La3 N1 O1 S2 in C2/m, free holes by r2SCAN+SOC → thermopower at 900 K for a doping level of 1e+18 cm⁻³ 810 μV/K, thermopower at 900 K for a doping level of 1e+19 cm⁻³ 612 μV/K, thermopower at 900 K for a doping level of 1e+20 cm⁻³ 413 μV/K, thermopower at 900 K for a doping level of 1e+21 cm⁻³ 213 μV/K
N1 O1 Ta1 in I41md, conduction electrons by HSE06+SOC → thermopower at 900 K for a doping level of 1e+18 cm⁻³ -561 μV/K, thermopower at 900 K for a doping level of 1e+19 cm⁻³ -364 μV/K, thermopower at 900 K for a doping level of 1e+20 cm⁻³ -177 μV/K